According to PBEsol, cubic RhSnV (space group F-43m) has a calculated energy gap of 0.39 eV.